Simulation summary

r2SCAN+D3(BJ)-ATM gives the (0001) surface of RbMo3Se3 (P63/m) (6.7 Å film) a surface energy γ of 1.04 J/m².
r2SCAN+D4 predicts that a (11-20)-oriented surface of Sr2CN2F2 (P-3m1) (10.0 Å film) has a surface energy γ of 0.67 J/m².
LDA gives a (111)-oriented surface of Co3Ni (Pm-3m) (8.0 Å film) (remark: doubtful: it includes the strain energy of another functional's geometry) a surface energy γ of 3.02 J/m².
r2SCAN+D3(BJ)-ATM+SOC gives the (100) surface of SrMg2SnSi (I4mm) (9.2 Å film) a surface energy γ of 0.98 J/m².
PBEsol gives a (101)-oriented surface of Cu2SiSe4 (I-42m) (4.7 Å film) a surface energy γ of 0.35 J/m².
PBEsol gives a (001)-oriented surface of Pd2Ni (C2/m) (11.6 Å film) a surface energy γ of 1.71 J/m².
MS-PBEl predicts that the (11-20) surface of BaCa6 (R-3) (8.2 Å film) (remark: doubtful: it includes the strain energy of another functional's geometry) has a surface energy γ of 0.51 J/m².
HSE12 predicts that a (11-20)-oriented surface of CaLaPTe (R3m) (10.8 Å film) (remark: doubtful: it includes the strain energy of another functional's geometry) has a surface energy γ of 0.94 J/m².
r²SCAN gives a (11-20)-oriented surface of Zr2TiVN4 (R3m) (7.7 Å film) a surface energy γ of 2.51 J/m².
HSE06 predicts that a (110)-oriented surface of Sr2Sc2O5 (C2/m) (7.7 Å film) has a surface energy γ of 1.03 J/m².
r²SCAN gives the (110) surface of GdNbO4 (C2/c) (9.6 Å film) a surface energy γ of 1.20 J/m².
PBEsol gives the (001) surface of InAu3Sn (Pmmn) (9.8 Å film) a surface energy γ of 0.82 J/m².